First-principles data

According to SCAN, GaIn2N3 (P-3m1, trigonal) has a calculated bandgap energy of 0.80 eV.
At the GW (G₀W₀@PBE) level, antifluorite lithium sulfide (P = 6 GPa) shows a calculated direct band gap of 6.702 eV.